monoclinic In4Se3S (space group P2_1, #4) | GGA-PBEsol | ΔE_f -0.49 eV/atom
trigonal CaCd2As2 (space group P-3m1, #164), neutral Ca-site vacancy (V_{Ca}), 30-atom simulation cell | GGA-PBE | mean outward relaxation of the nearest neighbours around the defect 0.023 Å | maximum change in position of a host atom 0.105 Å